Simulation summary

DFT-PBEsol predicts that Co2Cs4SeS3F2 (Cm, No. 8) has a shear modulus (VRH average) of 29.27 GPa, a Young's modulus (Voigt–Reuss–Hill average) of 74.55 GPa, an ω_max(Γ) of the simulation cell of 325.7 cm-1, an enthalpy of mixing ΔH_mix from the P-3m1 end members Cs2CoS2F and Cs2CoSe2F of 3.874 meV/atom, a Voigt-Reuss-Hill Poisson ratio ν_VRH of 0.273 and a longitudinal sound velocity vl (polycrystalline) of 4.130 km s⁻¹.

MACE-MPA-0 (machine-learned potential) predicts that AlRe8Ti2Zr (P3m1, No. 156) has a shear modulus (VRH average) of 80.38 GPa, a Young's modulus (Voigt–Reuss–Hill average) of 220.0 GPa, a C11 of 412.7 GPa, a C12 of 231.1 GPa, a C13 of 203.9 GPa and a C33 of 409.5 GPa.